First-principles data

* gas-phase dissociative ionization e⁻ + CuCp(PF3) → CuCp⁺ + PF3 + 2 e⁻: r2SCAN-D4//ωB97X-D3(BJ) (remark: not checked against measurements) thermochemical threshold Eth(0 K) 9.73 eV
* [1-10] symmetric tilt Σ33(118) GB in body-centred cubic W: r2SCAN meta-GGA (remark: not checked against measurements) work of separation relative to the crystal's relaxed free surfaces 5.85 J m-2, bulk work of separation W_sep for the same planes as the GB 8.42 J m-2
* Cu vacancy on the Al/Cu-terminated (20-1) surface of C2/m CuAl, most stable displacive 1×1 reconstruction found, indexed in the β = 125° cell: PBEsol + transition-state theory with r2SCAN vibrations (remark: the same calculation in r2SCAN missed its lab check on pure metals' adatoms; a lower path may exist; this form of the face wouldn't be stable in equilibrium) decimal logarithm of the defect diffusivity in cm²/s for surface migration across [0-10] at 300 °C -14.2
* protonation of adsorbed acac by NH3* to form Hacac* and NH2* on Ir(111), Hacac: acetylacetone (enol), acac: acetylacetonate: RPBE//rev-vdW-DF2 (remark: not checked against measurements) reaction energy at infinite separation of the adsorbed species 0.58 eV
* adsorbed layer of Nb atoms on Si-terminated NbSi2(10-12), surface cell area 1.53 nm²: r2SCAN+rVV10//rev-vdW-DF2 (remark: not checked against measurements; the surface itself rearranges; at best metastable in rev-vdW-DF2; may be far too high, as forms that rebuild the surface were set aside) E_f per adsorbate at 16.9 nm⁻² (average, referenced to bulk Nb) 0.24 eV
* interfacial Si vacancy (V_Si) at SiO2/Si(001), model 3, 3.3 Å on the Si side of interface 2, site bonded to 4 Si atoms: HSE06 hybrid DFT (remark: one site in one model; shallow levels aren't counted; the defect moves or rebonds away from this site; a nearby site is lower; a lower state of another sort isn't counted) stable defect charge at EF − EV = 0, with EV that of Si 1 e, stable charge state with the Fermi level at the conduction band minimum of Si -2 e
* pristine Ru(0001), reaction [C2H3O2]* + Hf(NO3)4 → NO3* + [C2H3O2]Hf(NO3)3* at a full inhibitor layer of acetic acid (bound by AcOH → C2H3O2* + ½ H2; 7.6 per nm²), 1.57 nm² supercell: rev-vdW-DF2//r2SCAN+rVV10 (remark: not checked against measurements; a product has no bond to the surface, and might desorb) final-state energy with products adsorbed, relative to reactants at infinite separation -1.11 eV
* gas-phase dissociative electron attachment e⁻ + i-C4H10 → tBu⁻ + H, parent molecule: isobutane: r2SCAN-D4//ωB97X-D3(BJ) (remark: not checked against measurements) thermochemical threshold Eth(0 K) 4.01 eV
* the third transition state in the aqueous cleavage of the Si-N bond of Si(NH2)-NH at a corner of the cage Si4(NH)6, whose other corners bear H (a cluster model of silicon nitride) by F⁻, 3 further explicit waters, etchant at 1 mol/L, associative path; at this point: Si-N breaks: ωB97M-V/SMD//B3LYP-D4 Wiberg bond order (WBO) of the silicon–nitrogen bond to the leaving group 0.18, IAO atomic charge at the Si centre 1.79 e, intrinsic atomic orbital (IAO) charge of the departing nitrogen -1.01 e
* gas-phase dissociation RhCp(CO)(NMe3) → RhCp(CO) + NMe3: B2GP-PLYP-D3(BJ)//ωB97X-D3(BJ) (remark: not checked against measurements; a ground state's spin is unsure) bond dissociation energy D_0 1.59 eV
* monoclinic hafnium oxide (P21/c, #14), Co at an interstitial site, total magnetic moment 1 μB for q = +2 and 2 μB for q = +1: HISS (remark: a lower electronic state was found; such values missed their lab check) vertical emission energy for radiative capture of an electron by the defect in charge state +2 1.49 eV, optical ionization energy (vertical) for electron detrapping from charge +1 4.36 eV
* gas-phase reaction Pb(OEt)4 → Pb(OH)(OEt)3 + C2H4: r2SCAN-D4//PBE0-D3(BJ) (remark: not checked against measurements) ΔH_298K for the reaction 68.0 kJ/mol